r2SCAN+rVV10 predicts that the reaction Cl* + H* → HCl(g) (recombinative desorption) at two top atoms that face each other across a trough (In-Cl and Sb-H) on otherwise bare InSb(110) (lateral cell area of 1.80 nm²) (remark: not checked against measurements) has a reaction energy including product desorption of 0.79 eV, a reaction energy to the adsorbed products, before desorption of 0.33 eV and an E_des of the gaseous product of 0.46 eV.
rev-vdW-DF2 predicts that an ordered monolayer of the alkyne C12H5F17 (R-C≡CH → RCC* + ½ H2, R = 1H,1H,2H,2H-perfluorodecyl) on bare (111)-oriented nickel surface (surface density 2.75 molecules per nm², 1 in each cell) (remark: this kind of calculation missed its lab check) has a ML thickness (top atom of uncoated substrate to top atom of film, leaving out H) of 12.4 angstrom.
HSE06 predicts that an adatom of W on free-standing monolayer WSe2 (2H) under 4% biaxial tension (remark: the adatom has sunk in, nearly as a split interstitial; the same atoms are lower as another defect; not checked against measurements) has a binding energy of the free neutral atom to the sheet (positive if bound) of 2.22 eV.
r2SCAN+rVV10 predicts that the reaction Al-N + HCl → Al-Cl + H-N of one molecule with one Al-N bond in Al₃O₃N in non-crystalline form (mean value for 3 representative bonds) (remark: this method missed its lab check on reaction energies; a learned potential made the glass; the search is unsure in glasses with a metal; many such bonds gave no path; at some sites the attacked bond doesn't fully break; at some sites it includes a lasting rearrangement of the glass) has a reaction energy ΔE referenced to the isolated molecule and the bare glass, negative if favorable of 2.02 eV.
RPBE//rev-vdW-DF2 gives the reaction MoF6* → MoF5* + F* on Mo(110) precovered with 10.7 CO per nm² (1.12 nm² cell) (remark: it binds differently on the clean surface; the clean surface's value is doubtful) a change in transition-state energy from the clean surface, with both energies relative to the gas of 3.59 eV.
r²SCAN predicts that indium diffusing by the vacancy mechanism in TiC in Fm3̄m (substitutional on the C site, paired with V_C) has a Bader charge on In at the saddle point of 0.01 e, an In magnetic moment at the saddle point of 0 μ_B, a transition-state relaxation volume of 23.0 Å³, a d_min(In-C) at the TS of 2.25 angstrom and a d_min(In-Ti) at the TS of 2.45 angstrom.
DLPNO-CCSD(T)/CBS//B3LYP-D4 plus ωB97M-V/SMD solvation gives the aqueous cleavage of the Si-C bond of SiF₃-CH₂NH₂ (a cluster model of a low-k film, as made or after a plasma) by water (associative pathway in pure water, 3 extra explicit H2O) (remark: this method missed its lab check) a Gibbs free energy of the reactant complex relative to the separated reactants at 25 °C of 21.7 kJ/mol, a free energy of TS1 (Si–O formation with H transfer) relative to the isolated reactants at 25 °C of 34.3 kJ/mol, a free-energy difference at 25 °C (first intermediate, an adduct, minus separated reactants) of -51.1 kJ/mol, a Gibbs energy at 25 °C of the second transition state, where the silicon–oxygen bond forms, referenced to infinitely separated reactants of -12.8 kJ/mol, a ΔG(separated reactants → adduct Int2) at 25 °C of -12.9 kJ/mol and a ΔG of TS3 relative to separated reactants (Si–C bond breaking, H transfer, 25 °C) of 92.2 kJ/mol.
HSE06 ΔSCF on HSE06+D3(BJ) geometries gives a Si atom (bonded to 3 O at 1.62 to 1.66 Å and 1 Si at 2.35 Å; 1.6 Å from the defect's centre; 3.1 Å into the amorphous SiO2 from the interface) at an O vacancy (charge 0; 1.8 Å into the amorphous SiO2 from the interface) in a stack of a-SiO₂-coated MoS₂ monolayer (remark: atoms' shifts narrowly missed their lab check; one small model of the interface; the frozen core made Si's shifts 12% too large in test molecules) a Si 2p chemical shift relative to the same atom in the absence of the defect of -0.82 eV.
r2SCAN on r2SCAN+rVV10 geometries gives a Cl atom (bonded to Hf, and to In of the surface) of intact adsorbed HfCl4 on clean In₀.₅Ga₀.₅As(110) slab (at a coverage of 0.69/nm²) (remark: the alloy is an ordered stand-in) a Q_Bader of Cl (ground state) of -0.64 e, a Bader charge of Cl with the core hole (hole charge included) of 0.03 e and an adsorbate's uptake of Bader electrons in response to core ionisation (overstates the charge transfer) of 0.27.
PBEsol on r2SCAN+rVV10 geometries predicts that an MFM capacitor at V = 0 (film: Pca21 Hf₀.₅Zr₀.₅O₂ (001), both electrodes: Mo (110)) (8 cation planes thick, ordered alloy, bcc Mo strained to fit the film, abrupt single-domain model, polarization counted from cubic fluorite, with V in place of all the outermost cations and 1/2 O added for each outermost cation at its top interface, polarized toward the top interface) (remark: not checked against measurements; sensitive to spin) has a top-interface CBO shift from the stoichiometric-interface value of 0.73 eV.
r2SCAN+rVV10 gives an isolated slab with 6 metal-atom layers built from bulk P21/c ZrO₂ in the (001) orientation (unpassivated slab, 2×1 in-plane supercell, 2 Dy in place of Zr and 1 missing O per 54 Å², dopants in the second cation plane) (remark: not checked against measurements; includes a lasting rearrangement of the host; the k-mesh can miss a band edge; 4f levels left out) an ionisation energy I for the face near the dopant sites of 7.54 eV, an ionization energy at the surface far from the dopants of 8.11 eV, a dopant-side electron affinity of 3.32 eV, an EA (far face) of 3.89 eV and a calculated band-gap energy (counting any surface states) of 4.22 eV.
PBEsol ΔSCF on r2SCAN+rVV10 geometries gives a Ta atom (bonded to 5 N, and to N of the surface) of intact adsorbed Ta(NMe2)5 on adsorbate-free β-Si₃N₄(0001) (at a coverage of 0.67/nm²) (remark: not checked against measurements; the surface is metastable, as it has a lower form; at best metastable, as a reacted form is lower; less sure, as electrons probably drifted into a level that the hole pulls down; less sure for a transition metal in a compound) a core-level Ta 4f7/2 binding-energy shift relative to Ta bonded to 5 N in gaseous Ta(NMe2)5 of 2.00 eV.
r2SCAN+rVV10 gives the band of the Ga-O stretch of OH bonded to Ga (one mode per cell) at the reacting site after the step O-H* + SiMe3(NMe2) → O-SiMe3* + HNMe2 on amorphous InGaZnO₄ surface model (OH coverage = 6.9 nm⁻²) (A_cell = 1.2 nm²) (remark: not checked against measurements; one small patch, and a learned potential made the glass; the product may have lower forms) an infrared intensity I⊥ (per cell, field perpendicular to the surface plane) of 9.2 km/mol.
r²SCAN gives a Ga atom (bonded to 4 O; 2.93 Å from the defect) at an O vacancy holding one H (charge +1; as H on metal; the missing O was bonded to 3 Ga; nearest metals Ga at 1.9 Å, Ga at 2.3 Å, Ga at 2.7 Å, Ga at 2.9 Å and Ga at 2.9 Å) in amorphous In-Ga oxide (In:Ga = 1:2) (remark: not checked against measurements; a learned potential made the glass; without the cell's charged background, about 0.2 eV higher per unit of positive charge; with the core hole its sign may differ) an initial-state Ga 1s core-level binding energy shift relative to the Ga average in the defect-free film of 0.04 eV and an initial-state Ga 1s core-level binding energy shift relative to the same atom in the defect-free structure of 0.12 eV.
DD-PBE0 on HSE06 geometries gives a complex of arsenic on the nitrogen site and lithium on the gallium site in GaN (charge -1, spin 1/2, about C3v symmetry, nucleus: Ga with 4 N at 1.89 to 1.97 Å, 3.57 Å from the atom with the most spin, mean of 6 alike) a nuclear quadrupole coupling constant (NQCC) of gallium-69 of -20.0 MHz and an atomic spin population (Voronoi partitioning) of -0.001 electrons.
HSE06-D3(BJ)//r2SCAN+rVV10 with a ωB97M-V cluster correction predicts that the etch step (*CH2)(*O)2SiF + H(g) → (*CH2)(*O)SiHF + *O• (H• breaking the Si-O back bond, from the Si side; CH2 in place of one of the site's O neighbours) on α-cristobalite SiO₂(101) surface with 4.9 single silanols/nm² (1.63 nm² slab model) (remark: r2SCAN+rVV10 missed its lab check on barriers; a lower path may exist; semilocal DFT tends to lower or remove radicals' barriers; the saddle may be that of another motion) has an energy barrier from the adsorbed reactants to the transition state of 2.14 eV, a TS energy relative to isolated reactants of 2.13 eV, a back-reaction barrier of 0.04 eV and an overall forward barrier (maximum energy rise between any two states in reaction order) of 2.14 eV.
r2SCAN on HSE06 geometries gives a complex of tantalum on the tin site and zinc on the tin site in cassiterite (SnO₂) (charge +1, spin 1, about C1 symmetry, nucleus: Sn with 6 O at 2.03 to 2.07 Å, 4.7 Å from the atom with the most spin) (remark: the isotropic part lacks core polarization) an a_iso(¹¹⁹Sn) of 22.3 MHz and an axial component b of the tin-119 hyperfine tensor (A∥ = A_iso + 2b) of 0.17 MHz.
PBEsol ΔSCF on r2SCAN+rVV10 geometries gives a C atom (bonded to 3 H and N; C-N 1.50 Å; one of 2 alike) of intact adsorbed SiMe2(NMe2)2 on bare m-HfO₂(001) surface (at a coverage of 0.95/nm²) (remark: its lab check passed, but had no case like this; the surface is metastable, as it has a lower form; a bond of the surface opens) a BE(C 1s) relative to E_vac of the surface prior to adsorption (single-line experimental calibration) of 291.19 eV.
r2SCAN on HSE06 geometries gives a complex of yttrium on the aluminum site and a native nitrogen interstitial in AlN (charge +1, spin 1, about C1 symmetry, nucleus: Al with 5 N at 1.85 to 2.30 Å, 2.3 Å from the atom with the most spin) a ²⁷Al CQ of 16.7 MHz and an atomic spin population (Voronoi partitioning) of 0.019 electrons.
PBEsol ΔSCF on r2SCAN geometries predicts that an O atom (bonded to 1 Zr at 2.02 Å and 3 Ti at 2.09 to 2.11 Å; 3.0 Å from the defect's centre; 1.1 Å outside the electrode's outer plane that the polarization points towards) at interstitial N (1.4 Å outside the electrode's outer plane that the polarization points towards) in a stack of orthorhombic Hf0.5Zr0.5O2 between TiN(111) electrodes (remark: atoms' shifts narrowly missed their lab check; one small model of the interface; the stack's own moments are left out; the oxide's binding energies are probably too high) has an O 1s XPS peak position in binding energy (EF = 0, calibrated to one measured peak) of 531.28 eV.
harmonic transition-state theory on rev-vdW-DF2 predicts that the reaction Si3H8* → SiH3SiH2SiH2* + H* on Si-terminated IrSi(011) (axes b < a < c) precovered with 4.4 PF3 per nm² (lateral cell area: 1.57 nm²) (remark: this method missed its lab check on clean surfaces' barriers) has a log10(kf/s⁻¹) at 200 °C of 0.8, a log10(kf/s⁻¹) at 300 °C of 2.5, a log10(kf/s⁻¹) at 400 °C of 3.7, a 300 °C reverse rate constant per site at unit coverages, log10(k/s⁻¹) of -0.8 and a log10 of the reactive sticking probability at 300 °C, assuming no blocking by the layer of -11.1.
PBE0-D3(BJ) on r2SCAN+rVV10 geometries predicts that the reaction Si-N + CH3OH → Si-OCH3 + H-N of one molecule with one Si-N bond in a-SiOCN containing 11 at.% H (Si₄₀O₄₀N₁₈C₁₀H₁₄ cell) (mean value for 3 representative bonds) (remark: the same calculation in r2SCAN+rVV10 missed its lab check on reaction energies; the glass is a bond-switching model; at some sites the attacked bond doesn't fully break) has a reaction energy ΔE referenced to the isolated molecule and the bare glass, negative if favorable of 1.20 eV.
harmonic transition-state theory on optB88-vdW//rev-vdW-DF2 gives the reaction NiCl2* → NiCl* + Cl* on Ni-terminated δ-Ni2Si(100) (axes b < a < c) precovered with 5.7 Cl per nm² (1.05 nm² cell) (remark: the same calculation in rev-vdW-DF2 missed its lab check on clean surfaces' barriers; the saddle has no imaginary mode on a rigid slab) a log10 of the reactive sticking probability at 300 °C, assuming no blocking by the layer of 0.0.
r2SCAN+rVV10 with HSE06 band edges predicts that selenium on the oxygen site in molybdite (MoO₃) (4c Wyckoff site, 1-fold coordinated by molybdenum at 1.67 Å on average, optimal growth conditions for incorporation, selenium and oxygen chemical potentials of 0 and -1.59 eV relative to the pure elements) (remark: an unsure finite-size correction; a lower state may be missing; not checked against measurements) has an E_f(q = +6, EF = E_VBM) of -8.11 eV.